Q: What does DFT (r2SCAN) give for grain-boundary diffusion of S in the Σ9 (114)[1-10] symmetric tilt boundary of bcc Mo (remark: this method missed its lab check; may depend on the cell's width)?
A: The E_a along [22-1], with any defect formation energy included is 3.12 eV, the activation energy in the easiest direction minus the bulk value is -1.57 eV and the minimum Q_gb plus segregation energy, relative to lattice diffusion is -4.41 eV.

Q: What does DFT (r2SCAN) give for a CZr(210) slab (Fm-3m, #225) (15.8 Å thick slab, stepped cut, 4.71 × 10.54 Å surface cell)?
A: The WF is 3.82 eV.
In experiments on CZr (Fm-3m), the work function is 3.8 eV.

Task: estimate the PBEsol on HSE06 geometries result for B on Al's site next to a vacancy of N in wurtzite AlN (P63mc) (charge 0, spin 1/2, about Cs symmetry, nucleus: N with 1 B at 1.62 Å and 3 Al at 1.91 to 1.94 Å, 1.62 Å from the atom with the most spin, mean of 2 alike).
Answer: ¹⁴N isotropic hyperfine coupling constant 7.40 MHz, nitrogen-14 anisotropic hyperfine parameter (A∥ − a)/2 1.57 MHz, C_Q(¹⁴N) 1.35 MHz and net unpaired spin inside the atomic Voronoi polyhedron 0.034 electrons

Task: estimate the DFT (r2SCAN) result for Cu at the coincidence interface of Ir(111) with N-terminated WC-type TaN(0001) (most stable interstitial site, one solute atom per 1.02 nm², matched at 16:13 surface cells, rotated by 13.9°, TaN strained by 2.7% and 2.7%) (remark: not checked against measurements; an idealized interface, with no sites tried inside the TaN).
Answer: energy change on moving the solute from a substitutional site in bulk Ir to the segregation site -0.88 eV

Task: estimate the DD-r2SCAN result for an Y_Hf-H_i pair in monoclinic HfO2 (total magnetization (μB): 1 for q = +1, 0 for q = 0) (remark: such values missed their lab check).
Answer: effective mode energy in charge state +1, one-dimensional +1/0 configuration coordinate 26 meV, lattice relaxation energy in charge state 0, starting from the relaxed structure of charge state +1 1.40 eV, Huang-Rhys parameter for charge state 0, from the relaxed geometry of charge state +1 43, effective mode energy in charge state 0, one-dimensional +1/0 configuration coordinate 28 meV and emission FWHM at 0 K for electron capture in charge state +1 0.55 eV

Q: What does PBEsol ΔSCF on HSE06 geometries give for a Si atom (bonded to 2 O at 1.63 to 1.64 Å and 2 Si at 2.32 to 2.36 Å; 5.8 Å from the defect's centre; 0.5 Å into the Si from the Si/SiO2 interface at the channel's upper face) at interstitial H (charge -1; 2.8 Å into the amorphous SiO2 from the Si/SiO2 interface at the channel's upper face) in a stack of Si(001)/SiO2/ZrO2 stack (remark: atoms' shifts narrowly missed their lab check; one small model of the interface; atoms move off their sites; the frozen core made Si's shifts 12% too large in test molecules)?
A: The Si 2p core-level binding-energy shift ΔE_B from the average peak position inside the pristine silicon is 1.48 eV, the initial-state Si 2p CLS vs. the mean line of the defect-free Si interior is 0.78 eV and the screening contribution to the Si 2p binding-energy shift with respect to the average inside the silicon without the defect is 0.70 eV.

Task: estimate the DFT (r2SCAN) result for an O atom (bonded to 2 In and 2 Zn; 3.68 Å from the defect) (the higher in coupling of 2 such) at interstitial H (charge -1; as a hydroxyl; nearest metals Zn at 2.5 Å, Zn at 2.8 Å, In at 2.8 Å, In at 2.8 Å and Zn at 2.8 Å) in a-InGaZnO (In:Ga:Zn = 5:1:3) (remark: such values missed their lab check; a learned potential made the glass; it may ionize in a larger cell; metals trap two of the electrons, and in HSE06 such forms are almost never as stable as charge +1; includes a lasting rearrangement of the glass; the sign means little, as η is near 1).
Answer: electric quadrupole coupling constant C_Q of the O-17 nucleus 2.41 MHz and η_Q 0.91

Task: estimate the hybrid DFT (HSE06) result for an N vacancy close to the SiO2/GaN interface for the two polar orientations of GaN (3.2-Å depth in GaN relative to interface 2, (000-1) (N-polar) GaN face adjoining SiO2, bonded to 4 Ga atoms) (remark: one site in one model; not converged with the cell's size; this method missed its lab check).
Answer: (+3/+1) charge transition level above the VBM of GaN 0.87 eV, distance below the GaN CBM of the Fermi level at which charge states +3 and +1 have equal formation energy 2.35 eV, thermodynamic transition level ε(+3/+1) relative to the valence band maximum of amorphous SiO2 1.93 eV and E_C − E_t (+3/+1, a-SiO2) 5.54 eV